Within r2SCAN, Na2ZnGeO4 (Pc, no. 7) is found to have a strongest Raman line of 766 cm-1, a strongest Raman line percent of area of 42, a strongest Raman line efficiency of 63 ×10⁻⁹ per cm per sr, a total Raman efficiency of 150 ×10⁻⁹ per cm per sr and a mean electronic permittivity of 2.88.
AlTa3(PO4)6 (R3, no. 146) was studied in r2SCAN (remark: signs depend on the cell's orientation), where its ions' part of the Pockels coefficient (r33) equals 0.67 pm/V, its ions' part of the Pockels coefficient (r11) equals 0.51 pm/V, its ions' part of the Pockels coefficient (r13) equals -0.41 pm/V, its ions' part of the Pockels coefficient (r22) equals -0.24 pm/V, its ions' part of the Pockels coefficient (r51) equals -0.02 pm/V and its ions' part of the Pockels coefficient (r41) equals -0.14 pm/V.
Within r2SCAN, Ag6TaVS8 (P-4m2, no. 115) is found to have a refractive indices for light polarised (across c) of 2.233 and a refractive indices for light polarised (along c) of 2.232.
CaPdF4 (I4/mcm) (at 300 K) was studied in r2SCAN, where its lattice thermal conductivity equals 6.1 W/(m K), its isotopically pure lattice thermal conductivity equals 6.1 W/(m K), its lattice thermal conductivity in 100 nm grains equals 4.4 W/(m K), its lattice thermal diffusivity equals 2.3 mm²/s, its isochoric heat capacity equals 2.65 MJ/(m³ K) and its heat capacity weighted anharmonic linewidth percent of frequency equals 2.5.
Within r2SCAN, IrSb3 (Im-3, no. 204) is found to have a rms displacement along one axis at 0 K (Ir) of 0.027 Å and a rms displacement along one axis at 0 K (Sb) of 0.033 Å.
Within r2SCAN+SOC, CaGa2As2 (P63/mmc) (remark: The undoped crystal's own electrons and holes change the coefficient by 10 μV/K or more up to 10¹⁸ per cm³ at 600 K and up to 10¹⁹ at 900 K, and the second set's often at heavier doping and lower temperature too. Those values hang on the gap, and on giving electrons and holes the same relaxation time. r2SCAN usually makes a gap too narrow. HSE06 gives these bands a gap of 0.47 eV) is found to have a undoped conductivity over relaxation time (300 K) of 0.010 ×10¹⁸ per Ω m s, a undoped conductivity over relaxation time (600 K) of 0.32 ×10¹⁸ per Ω m s and a undoped conductivity over relaxation time (900 K) of 1.3 ×10¹⁸ per Ω m s.
In2Ga3P3S3 (Pmm2, no. 25) was studied in r2SCAN, where its vibrational free energy (50 K) equals 41 meV/atom, its vibrational free energy (100 K) equals 37 meV/atom, its vibrational free energy (200 K) equals 21 meV/atom, its vibrational free energy (298 K) equals -5 meV/atom, its vibrational free energy (600 K) equals -126 meV/atom and its vibrational free energy (1000 K) equals -344 meV/atom.
Ba2NiFe10Sn2O22 (P-3m1, no. 164) was studied in r2SCAN+U, where its vibrational free energy (50 K) equals 65 meV/atom, its vibrational free energy (100 K) equals 63 meV/atom, its vibrational free energy (200 K) equals 55 meV/atom, its vibrational free energy (298 K) equals 39 meV/atom, its vibrational free energy (600 K) equals -47 meV/atom and its vibrational free energy (1000 K) equals -216 meV/atom.
Ag2Mn2GeS6 (C2/m, no. 12) was studied in r2SCAN, where its mean on site force constant (Ag) equals 56 N/m, its mean on site force constant (Mn) equals 139 N/m, its mean on site force constant (Ge) equals 145 N/m and its mean on site force constant (S) equals 119 N/m.
In experiments on SnSe (Pnma), the static permittivity is 45 (orthorhombic, distorted NaCl). Within r2SCAN and r2SCAN+rVV10, orthorhombic SnSe (Pnma, no. 62) is found to have a static dielectric constant of 30.
Within r2SCAN, SrSnV2O8 (C2/c, no. 15) (at 300 K) is found to have a lattice thermal conductivity (a) of 1.5 W/(m K), a lattice thermal conductivity (b) of 2.3 W/(m K) and a lattice thermal conductivity (c) of 1.5 W/(m K).
YSc(AsO4)2 (I-4m2, no. 119) was studied in r2SCAN, where its mean on site force constant (Y) equals 271 N/m, its mean on site force constant (Sc) equals 168 N/m, its mean on site force constant (As) equals 799 N/m and its mean on site force constant (O) equals 272 N/m.
PdF3 (P321, no. 150) (at 300 K) was studied in r2SCAN, where its lattice thermal conductivity equals 2.0 W/(m K), its isotopically pure lattice thermal conductivity equals 2.0 W/(m K), its lattice thermal conductivity in 100 nm grains equals 1.8 W/(m K), its lattice thermal diffusivity equals 0.81 mm²/s, its isochoric heat capacity equals 2.51 MJ/(m³ K) and its heat capacity weighted anharmonic linewidth percent of frequency equals 6.9.
Electron transport in Sr2(CN2)F2 (P-3m1, no. 164) was studied in r2SCAN+SOC, where its Seebeck coefficient at 900 K (doping 1e+18 per cm³) equals -579 μV/K, its Seebeck coefficient at 900 K (doping 1e+19 per cm³) equals -381 μV/K, its Seebeck coefficient at 900 K (doping 1e+20 per cm³) equals -194 μV/K and its Seebeck coefficient at 900 K (doping 1e+21 per cm³) equals -57 μV/K.
Within HSE06, LaHfTaO6 (P-31c, no. 163) is found to have an electronic permittivity of 3.86, a refractive index of 1.97, a birefringence of 0.143, a reflectance below the gap of 0.106 and an electronic polarisability of 15.0 Å³ per formula unit.
Within r2SCAN, RuO(PO4) (C2/c) (at 300 K) is found to have a cubic forces at classical thermal displacements percent of harmonic of 14, a four phonon percent of heat carrying phonons scattering of 16 and a tunnelling percent of conductivity of 4.
Electron transport in MgAu2O4 (I4_1/a, no. 88) was studied in HSE06+SOC, where its Seebeck coefficient at 300 K (doping 1e+18 per cm³) equals -657 μV/K, its Seebeck coefficient at 300 K (doping 1e+19 per cm³) equals -459 μV/K, its Seebeck coefficient at 300 K (doping 1e+20 per cm³) equals -267 μV/K and its Seebeck coefficient at 300 K (doping 1e+21 per cm³) equals -111 μV/K.
Lu4Hf3O12 (P-1, no. 2) (at 300 K) was studied in r2SCAN, where its frequency below which heat is carried in 100 nm grains (50%) equals 67 cm-1 and its frequency below which heat is carried in 100 nm grains (90%) equals 196 cm-1.
Within r2SCAN+SOC, RhP3 (Im-3, no. 204) (remark: The undoped crystal's own electrons and holes change the coefficient by 10 μV/K or more up to 10²⁰ per cm³ at 300 K, up to 10²⁰ at 600 K and up to 10²⁰ at 900 K, and the second set's often at heavier doping and lower temperature too. Those values, of which some even have their sign reversed, hang on the overlap, and on giving electrons and holes the same relaxation time. r2SCAN can close a real gap. HSE06 gives these bands no gap) is found to have a undoped carriers of each sign (300 K) of 9.6e+19 per cm³, a undoped carriers of each sign (600 K) of 1.2e+20 per cm³ and a undoped carriers of each sign (900 K) of 1.6e+20 per cm³.
Tl2CuAsO4 (P2_1, no. 4) was studied in HSE06, where its electronic permittivity equals 4.38, its refractive index equals 2.09, its birefringence equals 0.047, its reflectance below the gap equals 0.125 and its electronic polarisability equals 17.9 Å³ per formula unit.
Within r2SCAN, CuWO4 (P-1, no. 2) (at 600 K) is found to have a median speed (heat carriers along the worst direction) of 1.6 km/s and a median lifetime (heat carriers along the worst direction) of 4.1 ps.
Sr2ZnSnO5 (Cmc2_1, no. 36) was studied in r2SCAN, where its static dielectric constant equals 14.
Within r2SCAN, Ag6BiF12 (P-1, no. 2) is found to have a mean on site force constant (Ag) of 118 N/m, a mean on site force constant (Bi) of 207 N/m and a mean on site force constant (F) of 65 N/m.
Cd4Te2SeS (I-42m, no. 121) was studied in r2SCAN+rVV10 and r2SCAN, where its strongest Raman line equals 136 cm-1, its strongest Raman line percent of area equals 73, its strongest Raman line efficiency equals 820 ×10⁻⁹ per cm per sr, its total Raman efficiency equals 1100 ×10⁻⁹ per cm per sr and its mean electronic permittivity equals 6.89.